Calculated properties

La3 Mg1 Ni3 [Cmcm] by r2SCAN => mean Bader charge (La) 1.05 e, mean Bader charge (Mg) 1.19 e, mean Bader charge (Ni) -1.44 e
Pd2 Sc1 Y3 [Immm] by r2SCAN => mean Bader charge (Y) 1.27 e, mean Bader charge (Sc) 1.10 e, mean Bader charge (Pd) -2.45 e
Ir1 Nb1 Ti3 [P-1] by r2SCAN => mean Bader charge (Ti) 0.92 e, mean Bader charge (Nb) -0.31 e, mean Bader charge (Ir) -2.44 e
Br5 Mn1 Rb2 [I4mm] by r2SCAN+U+rVV10 => mean Bader charge (Rb) 0.87 e, mean Bader charge (Mn) 1.37 e, mean Bader charge (Br) -0.62 e
Ga1 Ge1 Ir4 Zn2 [P4/mmm] by r2SCAN => mean Bader charge (Ir) -0.75 e, mean Bader charge (Zn) 0.67 e, mean Bader charge (Ga) 0.90 e, mean Bader charge (Ge) 0.75 e
KAsP2S6 [P21] by r2SCAN+rVV10 => mean Bader charge (K) 0.84 e, mean Bader charge (As) 0.94 e, mean Bader charge (P) 1.41 e, mean Bader charge (S) -0.76 e
Mo3 V1 W1 [Cmcm] by r2SCAN => mean Bader charge (V) 0.71 e, mean Bader charge (W) -0.19 e, mean Bader charge (Mo) -0.17 e
Ca1 Ga1 Si1 Zn2 [I-4m2] by r2SCAN => mean Bader charge (Ca) 1.39 e, mean Bader charge (Zn) -0.35 e, mean Bader charge (Ga) -0.14 e, mean Bader charge (Si) -0.55 e
sodium hexabromorhenate [R-3] by r2SCAN+rVV10 => mean Bader charge (Na) 0.87 e, mean Bader charge (Re) 1.49 e, mean Bader charge (Br) -0.54 e
Cl1 In1 Sb2 Se4 [C2/m] by r2SCAN+rVV10 => mean Bader charge (In) 1.35 e, mean Bader charge (Sb) 1.04 e, mean Bader charge (Se) -0.69 e, mean Bader charge (Cl) -0.69 e
Ac2 Na1 S6 Ta1 [R-3] by r2SCAN+rVV10 => mean Bader charge (Na) 0.84 e, mean Bader charge (Ac) 2.13 e, mean Bader charge (Ta) 2.30 e, mean Bader charge (S) -1.23 e
Ir5 Pd1 Ti6 [C2/m] by r2SCAN => mean Bader charge (Ti) 1.48 e, mean Bader charge (Ir) -1.58 e, mean Bader charge (Pd) -1.03 e